DFT results

[PBEsol on r2SCAN geometries] vanadium aluminum carbide (P6_3/mmc, No. 194), Cr on the Al site (Cr_Al) (remark: not checked against measurements): solution energy of Cr relative to bulk Cr and bulk Al = 1.62 eV
[DD-PBE0 on r2SCAN geometries] extra iridium atom in H-free silicon oxycarbide glass containing 9% C, charge state +1, E_F at midgap, averaged over the lowest-energy site of each cell (remark: not checked against measurements; the glass is a bond-switching model): solution energy (atomic Ir reference) = -2.61 eV
[HSE06 on r2SCAN geometries] additional nickel atom in the amorphous Ga2O3 matrix, charge state +3, E_F at midgap, averaged over the lowest-energy site of each cell (remark: not checked against measurements; a learned potential made the glass): solution energy (atomic Ni reference) = -4.14 eV
[optB86b-vdW on r2SCAN geometries] Ti3SiC2 (P63/mmc), Ir on Si's site (remark: not checked against measurements): solution energy of Ir relative to bulk Ir and bulk Si = 0.65 eV
[PBEsol on r2SCAN geometries] hafnium nitride (Fm-3m, No. 225), Ga on the N site (Ga_N) (remark: not checked against measurements): Ga impurity formation energy, referenced to bulk Ga and N2 = 6.91 eV
[optB86b-vdW on r2SCAN geometries] NiAl (Pm-3m), Re on Al's site, rich limits set by the pure elements or spontaneous vacancies, ignoring other compounds (remark: not checked against measurements): defect formation energy of dissolved Re, Ni-rich chemical potentials, bulk Re reference = 1.32 eV, defect formation energy of dissolved Re, Al-rich chemical potentials, bulk Re reference = 2.38 eV
[r2SCAN+rVV10 on r2SCAN geometries] additional tungsten atom in the amorphous LaAlO3 matrix, charge state +6, E_F at midgap, averaged over the lowest-energy site of each cell (remark: not checked against measurements; a learned potential made the glass): E_sol vs. bulk W = 1.78 eV, solution energy (atomic W reference) = -6.57 eV
[PBEsol on r2SCAN geometries] titanium disilicide (Fddd, No. 70), Sb interstitial defect (Sb_i) (remark: not checked against measurements; it pushes an atom of Si off its site): E_sol(Sb) vs. bulk Sb = 3.26 eV
[r2SCAN+rVV10 on rescaled r2SCAN geometries] niobium disilicide (P6_222, No. 180), one P atom captured by the Nb monovacancy, V_Nb-trapped P, 4 Nb/9 Si coordination, host Si relaxed away from lattice sites, V_Nb formation counted, referenced to P2(g) and pure Nb (remark: not checked against measurements): solution energy without ZPE correction = 3.53 eV, zero-point-corrected dissolution energy (zero-point term from r²SCAN) = 3.56 eV
[r2SCAN meta-GGA] Ta2AlC (P6_3/mmc, No. 194), La on the Al site (La_Al) (remark: not checked against measurements): solution energy of La relative to bulk La and bulk Al = 3.61 eV
[PBEsol on r2SCAN geometries] pentatitanium trisilicide (P6_3/mcm, No. 193), Cr on the Ti site (Cr_Ti), most stable of the symmetry-inequivalent sites (remark: not checked against measurements): solution energy of Cr relative to bulk Cr and bulk Ti = 0.44 eV
[RPBE on r2SCAN geometries] tantalum disilicide (P6_222, No. 180), Zr on the Si site (Zr_Si), Δμ_i ≤ 0 and vacancy E_f ≥ 0 as the only bounds on the rich limits, no limits from other compounds (remark: not checked against measurements): defect formation energy of dissolved Zr, Ta-rich chemical potentials, bulk Zr reference = 1.24 eV, defect formation energy of dissolved Zr, Si-rich chemical potentials, bulk Zr reference = 1.91 eV